transition-state theory on rev-vdW-DF2//r2SCAN+rVV10 run on amorphous HfO2 with 6.7 OH/nm², reaction PH2(tBu) → C4H10P* + H* (by P-H scission, with the H going to the surface's O; PH2(tBu) = (tert-butyl)phosphine), 1.19 nm² cell, gas at 10 Pa (remark: this method missed its lab check on sticking probabilities; a by-product's leaving isn't counted; one patch of a glass that a learned potential made; other bonds change too; the product can fall back, so it assumes a further step that takes 1 s) finished: log10 of the net rate per site in s⁻¹, ignoring competing reactions (150 °C) = -15.0, log10 of the net rate per site in s⁻¹, ignoring competing reactions (250 °C) = -14.7, log10 of the net rate per site in s⁻¹, ignoring competing reactions (350 °C) = -14.6, log10 of the net rate per site in s⁻¹, ignoring competing reactions (450 °C) = -14.4
transition-state theory on HSE06-D3(BJ)//r2SCAN+rVV10 run on NH2/NH-terminated amorphous Si3N4 (4.3 NH2/nm², 4.3 NH/nm²), reaction C6H4N3* + H2 → benzotriazole + H* at a full inhibitor layer of benzotriazole (bound by benzotriazole + NH2* → C6H4N3* + NH3; 3.4 per nm²), 1.16 nm² cell, gas at 10 Pa (remark: r2SCAN+rVV10 missed its lab check on layers' densities and losses; its edge-sharing tetrahedra may be unusually reactive; one patch of a glass that a learned potential made; the loss may only thin the layer; the slab has a lower form) finished: log10 of the net rate per site in s⁻¹, ignoring competing reactions (150 °C) = -24.7, log10 of the net rate per site in s⁻¹, ignoring competing reactions (250 °C) = -19.5, log10 of the net rate per site in s⁻¹, ignoring competing reactions (350 °C) = -16.1, log10 of the net rate per site in s⁻¹, ignoring competing reactions (450 °C) = -13.5
transition-state theory on r2SCAN+rVV10 run on amorphous Al2O3 with 7.2 OH/nm², reaction nPrCOOH → C4H7O2* + H* (by O-H scission; nPrCOOH = butanoic acid), 1.11 nm² cell, gas at 10 Pa (remark: this method missed its lab check on sticking probabilities; one patch of a glass that a learned potential made; the product can fall back, so it assumes a further step that takes 1 s; the slab has a lower form; with estimated vibrations) finished: log10 of the net rate per site in s⁻¹, ignoring competing reactions (150 °C) = -1.1, log10 of the net rate per site in s⁻¹, ignoring competing reactions (250 °C) = -1.2, log10 of the net rate per site in s⁻¹, ignoring competing reactions (350 °C) = -3.1, log10 of the net rate per site in s⁻¹, ignoring competing reactions (450 °C) = -4.7
transition-state theory on r2SCAN+rVV10 run on bare W(110), reaction MoCp2H2 → MoC10H10* + H* + H* (in which further bonds part too; MoCp2H2 = bis(cyclopentadienyl)dihydridomolybdenum), 1.13 nm² cell, gas at 10 Pa (remark: this method missed its lab check on sticking probabilities; assumes that the H is carried off; no saddle was found; other bonds change too; the adsorbed molecule has a nearly broken bond; the path is probably at a poor site; with estimated vibrations) finished: log10 of the net rate per site in s⁻¹, ignoring competing reactions (150 °C) = 2.5, log10 of the net rate per site in s⁻¹, ignoring competing reactions (250 °C) = 4.1, log10 of the net rate per site in s⁻¹, ignoring competing reactions (350 °C) = 4.1, log10 of the net rate per site in s⁻¹, ignoring competing reactions (450 °C) = 4.1
transition-state theory on r2SCAN+rVV10 run on clean ruthenium (0001) surface, reaction Ru(cymene)(chd) → Ru(cymene)* + chd* (Ru(cymene)(chd) = (1,3-cyclohexadiene)(p-cymene)ruthenium) at a full inhibitor layer of (dimethylamino)trimethylsilane (bound by SiMe3(NMe2) → SiC5H14N* + ½ H2; 1.9 per nm²), less one molecule per cell,, 1.57 nm² cell, gas at 10 Pa (remark: not checked against measurements; a spectator ligand has slipped on or left its metal; an unconfirmed saddle; the product can fall back, so it assumes a further step that takes 1 s; with estimated vibrations) finished: log10 of the net rate per site in s⁻¹, ignoring competing reactions (150 °C) = -6.3, log10 of the net rate per site in s⁻¹, ignoring competing reactions (250 °C) = -4.2, log10 of the net rate per site in s⁻¹, ignoring competing reactions (350 °C) = -3.4
transition-state theory on optB88-vdW//r2SCAN+rVV10 run on amorphous SiO2 with 4.1 OH/nm², reaction [C2H3O2]* + MoOCl4 → Cl* + [C2H3O2]MoOCl3 at a full inhibitor layer of acetic acid (bound by AcOH + OH* → C2H3O2* + H2O; 3.4 per nm²), less one molecule per cell,, 1.45 nm² cell, gas at 10 Pa (remark: not checked against measurements; from a constrained structure, not a true saddle; one patch of a glass that a learned potential made; the slab has a lower form; with estimated vibrations) finished: log10 of the net rate per site in s⁻¹, ignoring competing reactions (250 °C) = -8.0, log10 of the net rate per site in s⁻¹, ignoring competing reactions (400 °C) = -6.3, log10 of the net rate per site in s⁻¹, ignoring competing reactions (550 °C) = -5.2
transition-state theory on r2SCAN+rVV10 run on clean copper (111) surface, reaction [C2H3O2]* + HfCp2Cl2 → Cl* + [C2H3O2]Hf(C5H5)2Cl* (HfCp2Cl2 = dichlorobis(cyclopentadienyl)hafnium) at a full inhibitor layer of acetic acid (bound by AcOH → C2H3O2* + ½ H2; 6.7 per nm²), 1.48 nm² cell, gas at 10 Pa (remark: not checked against measurements; a higher saddle may lie on the way; a surface atom is drawn up, over an unknown barrier; an unconfirmed saddle; the product can fall back, so it assumes a further step that takes 1 s; with estimated vibrations) finished: log10 of the net rate per site in s⁻¹, ignoring competing reactions (150 °C) = -22.9, log10 of the net rate per site in s⁻¹, ignoring competing reactions (250 °C) = -21.2, log10 of the net rate per site in s⁻¹, ignoring competing reactions (350 °C) = -20.1
transition-state theory on optB88-vdW//r2SCAN+rVV10 run on bare TiN(100), reaction Hf(NMe2)4 → C8H23HfN4* + H* (by C-H scission, on the surface's metal atoms; Hf(NMe2)4 = tetrakis(dimethylamido)hafnium) at a full inhibitor layer of acetic acid (bound by AcOH → C2H3O2* + ½ H2; 5.6 per nm²), 1.78 nm² cell, gas at 10 Pa (remark: not checked against measurements; from a constrained structure, not a true saddle; its electronic state is in doubt; the final products' energy is unknown; with estimated vibrations) finished: log10 of the net rate per site in s⁻¹, ignoring competing reactions (150 °C) = -35.0, log10 of the net rate per site in s⁻¹, ignoring competing reactions (250 °C) = -29.8, log10 of the net rate per site in s⁻¹, ignoring competing reactions (350 °C) = -26.2